First-principles data

Q: What does ωB97X-D3(BJ) give for the gas-phase oxidative addition Rh(MeCp) + CH3OH → RhH(CH3O)(MeCp)?
A: The Hirshfeld charge on the Rh in the product is 0.34 e.

Q: What does ωB97X-D3(BJ) give for the oxidative addition RhCl(PF₃)(g) + PH₃(g) → RhH(PH₂)Cl(PF₃)(g) (remark: a species has a lower, rearranged form)?
A: The Hirshfeld charge on the Rh in the product is 0.24 e.